First-principles data

α-cristobalite SiO$_2$(101) terminated by 4.9 non-geminal single silanol groups per nm², reaction O-Si(nPr)(OMe)2* + H2O → O-Si(OH)(OMe)2* + C3H8 (co-reactant's ligand exchange; following O-H* + Si(nPr)(OMe)3 → O-Si(nPr)(OMe)2* + MeOH; the grafted Si is bonded to one O of the surface), in-plane supercell area 1.63 nm² by transition-state theory on ωB97M-V//r2SCAN+rVV10 (remark: r2SCAN+rVV10 missed its lab check on barriers; a higher saddle may lie on the way) => log10 of the rate of crossing the barrier in s⁻¹ (from the gas at 1 Torr, per free site, 100 °C) -23.4, log10 of the rate of crossing the barrier in s⁻¹ (from the gas at 1 Torr, per free site, 200 °C) -18.1, log10 of the rate of crossing the barrier in s⁻¹ (from the gas at 1 Torr, per free site, 300 °C) -14.5, log10 of the rate of crossing the barrier in s⁻¹ (from the gas at 1 Torr, per free site, 400 °C) -12.1, log10 of the rate constant of crossing the barrier in s⁻¹ (from the adsorbed state, 100 °C) -19.4, log10 of the rate constant of crossing the barrier in s⁻¹ (from the adsorbed state, 200 °C) -12.7
fragmentation of adsorbed CHNH into CH and NH adspecies on Si-terminated CoSi$_2$(111) by RPBE//rev-vdW-DF2 => activation barrier from the adsorbed reactant 1.40 eV